DFT (r2SCAN) predicts that cleavage through a sheet of interstitial B in the (100) plane of Mo [Im-3m] (2.52 B per nm² or 1 per 4 primitive cells of the plane, neutral cell, cut between atomic planes 1.58 Å apart) (remark: r2SCAN probably overstates the clean faces' magnetism) has a traction at a rigid opening displacement of 2.2 Å of 11.2 GPa.
DFT (r2SCAN) gives an In atom (bonded to 5 O and 1 H; to 5 O without the defect; 2.24 Å from the defect) at an O vacancy holding one H (charge +1; as H on metal; the missing O was bonded to 3 In; nearest metals In at 2.0 Å, In at 2.0 Å, In at 2.2 Å, Zn at 3.3 Å and In at 3.6 Å) in non-crystalline In-Zn oxide of metal composition In:Zn = 5:1 (remark: not checked against measurements; a learned potential made the glass; without the cell's charged background, about 0.2 eV higher per unit of positive charge; with the core hole its sign may differ) an initial-state In 1s core-level binding energy shift relative to the In average in the defect-free film of 0.93 eV and an initial-state In 1s core-level binding energy shift relative to the same atom in the defect-free structure of 0.71 eV.
hybrid DFT (HSE06) gives a calcium substitutional on aluminum neighboring copper in an interstitial position in α-Al2O3 (charge -1, spin 1/2, about C3 symmetry, nucleus: O with 3 Al at 1.78 to 1.85 Å and 1 Ca at 2.47 Å, 1.78 Å from the atom with the most spin, mean of 3 alike) (remark: this charge is never the stable one) an isotropic part of the ¹⁷O hyperfine tensor of -38.0 MHz, a uniaxial hyperfine constant b of the oxygen-17 nucleus (A∥ = a + 2b) of -3.38 MHz, a ¹⁷O CQ of 2.97 MHz, an electric field gradient asymmetry parameter of 0.76, a Voronoi spin population of the atom of 0.022 electrons and a s-orbital spin population in the atom's PAW sphere of 0.004 electrons.
DFT (r2SCAN) predicts that an O atom (bonded to 4 Zn; 2.93 Å from the defect) at an O vacancy (charge 0; the missing O was bonded to 4 Zn; nearest metals Zn at 1.6 Å, Zn at 1.7 Å, Zn at 1.8 Å, Zn at 2.5 Å and In at 3.0 Å) in non-crystalline In-Zn oxide of metal composition In:Zn = 1:5 (remark: such values missed their lab check; a learned potential made the glass; it may ionize in a larger cell) has an electric quadrupole coupling constant C_Q of the O-17 nucleus of 1.21 MHz and a quadrupolar asymmetry parameter ηQ of 0.47.
rev-vdW-DF2 predicts that the surface reaction CHOH_ads → COH_ads + H_ads on tetragonal MoSi2(110) terminated by both Mo and Si atoms has a stretched C-H bond length in the TS geometry (bond breaking) of 1.48 Å, a magnitude of the imaginary frequency at the transition state in the rigid-slab approximation of 692 cm⁻¹, a total net Bader charge of the adsorbed species in the TS geometry of -1.47 e and a change in forward activation energy on including zero-point energy of -0.15 eV.
DFT (r2SCAN) gives an O atom (bonded to 3 In and 1 Zn at 2.01 to 2.21 Å) in amorphous In-Ga-Zn oxide (In:Ga:Zn = 3:1:1) (defect-free, quenched sample 5) (remark: such values missed their lab check; a learned potential made the glass) an electric quadrupole coupling constant C_Q of the O-17 nucleus of -1.66 MHz and a quadrupolar asymmetry parameter ηQ of 0.50.
RPBE//r2SCAN+rVV10 gives the removal of one surface atom as MgBr2(g) on hydroxylated MgO(111), with 13.1 bridging OH per nm², after replacing 9.8 OH per nm² by Br (0.92 nm² cell) (remark: not checked against measurements; a rebuilt layer, which a real surface needn't reach; an upper bound) a ΔE_removal at the most favorable site found, with any ligands drawn from the surface of 1.01 eV.
r2SCAN on HSE06 geometries gives a palladium substitutional on silicon in β-N4Si3 [P63/m] (charge 0, spin 1, about C1 symmetry, nucleus: Si with 4 N at 1.68 to 1.74 Å, 3.07 Å from the atom with the most spin) (remark: the ground state is unsure) a Voronoi spin population of the atom of 0.011 electrons.
rev-vdW-DF2 gives HCOO on Rh(100) (supercell area of 1.16 nm²) (remark: a forced packing, past saturation) a Φ at 11.2 adsorbates per nm² of 6.93 eV, an average QTAIM (Bader) charge per adsorbate at 11.2 nm⁻² of -0.44 e, a Φ at 12.0 adsorbates per nm² of 7.24 eV and an average QTAIM (Bader) charge per adsorbate at 12.0 nm⁻² of -0.44 e.
r2SCAN+rVV10 gives rock salt-type ZnO:Li,Ga (25% Li, 25% Ga, relative to all cations) (σ = 0, single SQS configuration, Zn24Li12Ga12O48) an average effective coordination number of Zn of 5.8, a mean interatomic distance from Zn to its bonded neighbors of 2.104 Å, an average effective coordination number of Ga of 5.7, a mean interatomic distance from Ga to its bonded neighbors of 1.995 Å, an average effective coordination number of Li of 5.7 and a mean interatomic distance from Li to its bonded neighbors of 2.134 Å.
harmonic transition-state theory on rev-vdW-DF2 predicts that the reaction Ni(tmeda)* → Ni* + tmeda* on Al-terminated NiAl(100) (tmeda: tetramethylethylenediamine) (remark: this method missed its lab check on barriers) has a decadic logarithm of the forward rate coefficient in s⁻¹ at 200 °C of 5.4, a decadic logarithm of the forward rate coefficient in s⁻¹ at 300 °C of 6.8, a decadic logarithm of the forward rate coefficient in s⁻¹ at 400 °C of 7.9 and a base-10 logarithm of the per-site reverse rate constant in s⁻¹ at 300 °C and unit coverages of 9.0.
DD-r2SCAN predicts that antisite carbon on the silicon sublattice neighboring a nitrogen substitutional on carbon in 3C-CSi (most stable configuration of each charge state) (remark: not checked against measurements) has a lowest principal value of the elastic dipole tensor for q = +1, EF = E_VBM (positive = expansive) of -21.1 eV, a second-largest principal value of the elastic dipole tensor Pij at q = +1 with the Fermi level at the valence band edge (positive sign for expansion) of -21.1 eV and a maximum principal elastic dipole, charge +1, EF − E_VBM = 0 (positive for expansion) of 3.2 eV.